First-principles data

Crystal	Symmetry	System	Theory	Average distance from each atom to its closest neighbor [angstrom]	Distance from oxygen to the closest atom in its first coordination shell [angstrom]	Longest O bond length in the first coordination shell [angstrom]
geikielite (TiMgO₃)	R3̄	-3.6% uniaxial deformation along [11̄00], cell otherwise fixed	r²SCAN	1.878	1.841	2.138